Simulation summary

In2AlGaSe6 (P1), +1.5% uniaxial strain along [001] by PBEsol0 → calculated electronic band gap 2.54 eV
monoclinic AsOF (P21, no. 4), starting from the P21 structure by DD-r²SCANH → calculated electronic band gap 6.58 eV
orthorhombic AlTi2Si2 (Immm, no. 71) by PBEsol → calculated electronic band gap 0.00 eV
ramsdellite-type TiO2, -1.2% [001] uniaxial strain by SCAN0 → calculated electronic band gap 5.21 eV [observed: unstrained TiO2 (anatase, I41/amd): band gap = 3.2 eV (bulk)]
tetragonal ZnMo (I4/mmm, no. 139), +2% (100) biaxial strain, out-of-plane dimension fixed by r²SCAN+rVV10 → calculated electronic band gap 0.00 eV
Ni, +1.5% biaxial strain parallel to (110) by PBEsol → calculated electronic band gap 0.00 eV [observed: unstrained Ni (Fm-3m): band gap = 0 eV (a metal, no gap)]
Ir3Co (I4/mmm), -1% uniaxial strain along [001] by r²SCAN → calculated electronic band gap 0.00 eV
tetragonal Rh6TiHf (P4/mmm, no. 123), +2.4% biaxial strain parallel to (001) by PBEsol → calculated electronic band gap 0.00 eV
tetragonal Ni3Pd3GeSi5 (P4mm, no. 99) by HSE12s → calculated electronic band gap 0.00 eV
tetragonal BiGaPt2Hf2 (P-4m2, no. 115) by CAM-B3LYP → calculated electronic band gap 3.24 eV
tetragonal ZnPtRuTi (I-4m2, no. 119), at the lattice parameters of TiCoPtZn by r²SCAN → calculated electronic band gap 0.00 eV
rhombohedral Cr3Te4 (R-3, no. 148), at the lattice parameters of Cr3Se4 by BEEF-vdW → calculated electronic band gap 0.00 eV